* nickel cobalt sulfide NiCoS2 in P-3m1, (10-10) surface plane, 5.8 Å thick film: LDA E_vac − E_F 5.6 eV
* tungsten cobalt boride W2CoB2 in Immm, (100) surface plane, 9.5 Å thick film: PBE E_vac − E_F 4.8 eV